(100) surface of β-ZrF4 with one ZrF4 unit added, reaction Zr(CF3COO)* + 3 F* → ZrF3(CF3COO)(g) at the added Zr atom (originally bonded to 6 F), 1.54 nm^2 surface supercell by rev-vdW-DF2//r2SCAN+rVV10 (remark: not checked against measurements) → desorption energy of the etch product 1.97 eV
Pt2Al3 (P-3m1), unsupported nanowire of diameter 0.97 nm with its axis along [0001], made, 24-atom Al14Pt10 repeat unit by RPBE on rescaled r2SCAN geometries (remark: not checked against measurements) → excess energy over the bulk crystal (0 K, surplus atoms referred to Pt metal) 0.526 eV/atom, excess energy per nominal surface area (0 K, surplus atoms referred to Pt metal) 1.25 J/m²
amorphous GaZnO_x (Ga/Zn = 5/1), Ga atom (bonded to 5 O at 1.81 to 2.13 Å), melt-quench model no. 4, without defects by HSE06 on r2SCAN geometries (remark: such values missed their lab check; a learned potential made the glass) → quadrupole coupling C_Q of ⁷¹Ga 20.5 MHz
clean W(110), band of the C-H stretch of CH3 bonded to N (the lower in wavenumber of 2 such; 2 modes per cell) at the reacting site after the step SiMe3(NMe2) → SiMe3* + NMe2*, supercell cross-section 1.1 nm² by GGA-PBEsol (remark: not checked against measurements; the product may have lower forms) → infrared intensity (per cell, field normal to the surface) 6.1 km/mol
Mn at the Σ17 (530)[001] symmetric tilt grain boundary in bcc Mo, substituting for Mo, 1.15 solute atoms per nm² by r2SCAN + Landauer transport (remark: this method missed its lab check on pure metals' clean boundaries; what a magnetic solute adds depends strongly on the functional; the functionals differ on the solute's moment; may not be converged) → specific resistance of one spin channel alone (spin up) 1.65 fΩ m², specific resistance of one spin channel alone (spin down) 1.60 fΩ m²
Ta (Im-3m), 1/2⟨111⟩ screw dislocation with an N interstitial, Burgers vector b = 1/2⟨111⟩, ξ = ⟨111⟩, linear defect density of 1 per 8.5 Å by GGA-PBEsol (remark: the same calculation in r2SCAN missed its lab check) → binding energy to the dislocation (positive if they attract) 0.35 eV
fluorinated anatase TiO2(101), with 10.3 F per nm², reaction TiH2* + F* + H2(g) → TiH3* + HF(g) at a top Ti atom (originally bonded to 4 O and 2 F), 1.16 nm² cell by rev-vdW-DF2//r2SCAN+rVV10 (remark: not checked against measurements; a state may be metastable) → reaction energy of the ligand's uptake 2.48 eV
TaAl3 (I4/mmm), D0₂₂ lattice compressed along [100] under uniaxial stress, transverse and shear stresses relaxed by r²SCAN → true compressive stress (at 0.8% compressive strain) 1.81 GPa, true compressive stress (at 2% compressive strain) 4.56 GPa, true compressive stress (at 4% compressive strain) 9.21 GPa, true compressive stress (at 6% compressive strain) 13.8 GPa, true compressive stress (at 8% compressive strain) 17.8 GPa, true compressive stress (at 10% compressive strain) 20.9 GPa
MnCl2(10-14), reaction Mn* + 2 Cl* + CF3COOH(g) → Mn vacancy + MnCl(CF3COO)(g) + HCl(g) at a top Mn atom (originally bonded to 5 Cl), 1.58 nm^2 surface supercell by ωB97M-V//r2SCAN+rVV10 (remark: r2SCAN+rVV10 missed its lab check on which materials etch) → overall reaction energy per atom removed 3.25 eV
gas-phase protolysis TaH3Cp2 + HI → TaH2Cp2I + H2 by ωB97X-D3(BJ) → reaction entropy at 298 K and 1 bar -33.4 J/(mol K), zero-point contribution to the reaction enthalpy -1.6 kJ/mol
GaF3(01-12) at its fivefold site, reaction Ga* + 3 F* + HBr(g) → Ga vacancy + GaF2Br(g) + HF(g) at a top Ga atom (originally bonded to 5 F), 2.01 nm² cell by RPBE//r2SCAN+rVV10 (remark: r2SCAN+rVV10 missed its lab check on which materials etch) → overall reaction energy per atom removed 1.73 eV
Si–O bond cleavage by H2O in the titanium silicate cluster SiF3-OTi(OH)3 in aqueous solution, associative route in pure H₂O, 3 explicit waters in addition to the reactants by ωB97M-V/C-PCM//B3LYP-D4 (remark: this method missed its lab check; the vibrations don't confirm a saddle; includes the metal's uptake of water; the metal may hold too few waters; forms with a further bridge, which can be much lower, were left out) → Gibbs energy of the third transition state relative to the separated reactants (Si-O breaks, 25 °C) 38.7 kJ/mol
baddeleyite (ZrO2), C-Si pair (CO–SiZr), charge -2, at a 4-fold site of O, C1 symmetry, local vibrational mode: the 2nd highest of 2 by r²SCAN (remark: its lab check passed, but had no case like this; the structure may be metastable in r2SCAN; may lie within the host's longitudinal optical band) → isotope shift of the harmonic wavenumber (³⁰Si in place of ²⁸Si at the defect's Si) -3.6 cm-1, isotope shift of the harmonic wavenumber (¹³C in place of ¹²C at the defect's C) -15.5 cm-1, isotope shift of the harmonic wavenumber (¹⁸O in place of ¹⁶O at an O 1.66 Å from the defect's Si) -28.3 cm-1
gas-phase reaction IrF6 + CH3SH → Ir(CH3S)F5 + HF by ωB97X-D3(BJ) → H-F distance (new bond in the second product) 0.93 Å, H-F Mayer bond order (new bond in the second product) 0.97
zinc-blende Si0.5Ge0.5, Re dopant on a Si site (ReSi), an ordered alloy, charge +1, spin 1, about Td symmetry, nucleus: Si with 4 Ge at 2.40 to 2.41 Å, 3.96 Å from the atom with the most spin, mean of 12 alike by PBEsol on HSE06 geometries (remark: another electronic state than HSE06's; not a gapped ground state in this method) → net spin on the atom (in its Voronoi cell) 0.015 electrons
In-Ga-Zn oxide (amorphous, 2:3:1 metal atomic ratio), O atom (bonded to 2 In and 1 Ga; 2.67 Å from the defect) at an O vacancy (charge +2; the missing O was bonded to 4 In; nearest metals In at 2.2 Å, In at 2.4 Å, In at 2.6 Å, Ga at 2.7 Å and In at 2.8 Å) by r²SCAN (remark: such values missed their lab check; a learned potential made the glass) → quadrupole coupling C_Q of ¹⁷O 5.56 MHz, field-gradient asymmetry η 0.53